- Li2PbTeO6 in No. 34: HSE06 calculated electronic band gap 3.08 eV
- Li5SbS3I2 in No. 58: r2SCAN a-axis hole mass m_h,a 0.82 m_e, m_h* along c 37 m_e
- Na2Ni2ZrS4 in No. 2: HSE06 calculated electronic band gap 0.70 eV
- YCoNiSi2 in No. 119: r2SCAN unscreened Drude plasma frequency ħω_p 5.04 eV, minimum Drude plasma frequency over polarization directions 4.47 eV, lowest plasmon energy 17.06 eV, −ε′/ε″ (633 nm) 0.18, solar absorptance α_s (opaque) 46 %, daylight transmission at 10 nm thickness 42 %
- AgAuSn2 in R3m: r2SCAN electronic DOS at the Fermi energy 0.36 per eV per atom
- Y2Ir4InSn3 in No. 115: r2SCAN average QTAIM charge of Y 1.85 e, average QTAIM charge of Ir -1.39 e, average QTAIM charge of In 0.53 e, average QTAIM charge of Sn 0.45 e
- V4CrCo in No. 123: r2SCAN avg. spin mag. moment per Cr (own + induced) 0.62 μ_B, avg. spin mag. moment per Co (own + induced) 0.95 μ_B
- Sc8Sn in I4/mmm: r2SCAN max. atomic-sphere spin moment m_s 0.43 μ_B, relative energy of the lowest-lying non-altermagnetic spin structure (lowest altermagnet taken as zero) -25 meV per magnetic atom
- La6Ru3Bi in P21/m: r2SCAN maximum ρλ over the transport axes 62.1 ×10⁻¹⁶ Ω m²
- Sc2NiSn in No. 11: r2SCAN reflectance at 450 nm 45 %, reflectance at 550 nm 47 %, reflectance at 633 nm 52 %, reflectance at 650 nm 53 %
- ZnInSnSe4 in No. 74: r2SCAN+rVV10 average QTAIM charge of Zn 0.84 e, average QTAIM charge of In 1.26 e, average QTAIM charge of Sn 1.16 e, average QTAIM charge of Se -0.82 e
- BaNb2O3(PO4)2 in R-3c: r2SCAN abs(C_Q) for Nb 17.1 MHz, frequency of the uppermost Nb NQR line 2.85 MHz, electric field gradient V_zz at P -3.18 ×10²¹ V/m², EFG asymmetry (P) 0.00
- Ac3WO7 in Cmcm: r2SCAN+U occupation n_6d per Ac atom 1.0, mean energy of the filled actinium 6d states measured from the valence band edge -3.91 eV, occupation n_5f per Ac atom 0.4, mean energy of the filled actinium 5f states measured from the valence band edge -3.22 eV, occupation n_5d per W atom 3.2, mean energy of the filled tungsten 5d states measured from the valence band edge -4.73 eV
- CaLaPtAg in No. 38: r2SCAN real permittivity ε′ at 633 nm -1.5, imaginary dielectric function ε_2(633 nm) 11
- EuCdSn in No. 186: r2SCAN log-log slope of magnetic moment versus volume -0.02, bulk modulus 44.4 GPa
- Mg2Rh3In in No. 123: r2SCAN real permittivity ε′ at 633 nm -3.8, imaginary dielectric function ε_2(633 nm) 15
- C14H18 in No. 14: r2SCAN+rVV10 average QTAIM charge of C -0.04 e, average QTAIM charge of H 0.03 e
- Ag2MnSbS4 in No. 31: r2SCAN net magnetization 0.50 Bohr magnetons per atom
- CaZn2Sn2 in No. 12: r2SCAN calculated band gap with SOC 0.00 eV
- Zr5Ir in No. 12: r2SCAN reflectance at 450 nm 55 %, reflectance at 550 nm 58 %, reflectance at 633 nm 59 %, reflectance at 650 nm 59 %
- Cr2AsSe in No. 187: r2SCAN with spin–orbit coupling magnetocrystalline anisotropy K 0.10 MJ/m³, MAE 0.024 meV per magnetic atom, anisotropy field 0.23 T, magnetic hardness parameter κ 0.32, theoretical limit of the magnetic energy product (BH)_max 166 kJ/m³, spin magnetization 1.13 T
- Cu2ZrTe2Se in No. 12: r2SCAN shifted to the HSE06 gap 589 nm refractive index along an indicatrix axis inclined at 40° to a 3.61, b-axis refractive index at 589 nm 3.68, refractive index at 589 nm at 32° to the c axis 4.27
- C11H11N3O6S in No. 9: r2SCAN+rVV10 calculated direct band gap 1.97 eV
- Sr3AsP in No. 15: r2SCAN+rVV10 average QTAIM charge of Sr 1.39 e, average QTAIM charge of As -2.06 e, average QTAIM charge of P -2.10 e
- YAgCl4 in No. 10: r2SCAN with spin–orbit coupling valence-band spin splitting 0.00 meV, spin-splitting parameter α of the valence band 0.00 eV Å, energy separation of the spin-split conduction bands 0.00 meV, coefficient α of the linear-in-k spin splitting in the conduction band 0.00 eV Å
- YNiSi in No. 187: r2SCAN average QTAIM charge of Y 1.76 e, average QTAIM charge of Ni -1.06 e, average QTAIM charge of Si -0.70 e
- LiHfRhSn in No. 216: r2SCAN shifted to the HSE06 gap long-wavelength limit of the optical refractive index n_∞ 3.92, high-frequency dielectric constant ε_∞ 15.4, n(589 nm) 5.03, direct absorption onset at α = 1 μm⁻¹ 2.30 eV, calculated onset–gap separation (E_onset − E_gap) 0.56 eV, direct absorption onset at α = 10 μm⁻¹ 2.31 eV
- La2Cu2O5 in No. 2: r2SCAN energy separation to the next valence band of the same spin 0.03 eV
- Ca4Mn2O7 in No. 64: r2SCAN+U elastic constant C11 257 GPa, elastic constant C12 90.6 GPa, elastic constant C13 83.9 GPa, elastic constant C22 137 GPa, elastic constant C23 87.7 GPa, elastic constant C33 162 GPa
- ZnPt2RhO6 in Cmmm: r2SCAN electric field gradient V_zz at Zn 6.99 ×10²¹ V/m², EFG asymmetry (Zn) 0.39, abs(C_Q) for Zn 20.6 MHz, frequency of the uppermost Zn NQR line 6.02 MHz, electric field gradient V_zz at Rh 7.78 ×10²¹ V/m², EFG asymmetry (Rh) 0.44
- Mg3IrGa in No. 59: r2SCAN interband ε_2 at 0.5 eV 41, interband ε_2 at 0.75 eV 22, interband ε_2 at 1 eV 12, interband ε_2 at 1.25 eV 13, interband ε_2 at 1.5 eV 18, interband ε_2 at 2 eV 18
- Mg2RhAl in No. 99: r2SCAN heat of formation -0.48 eV atom⁻¹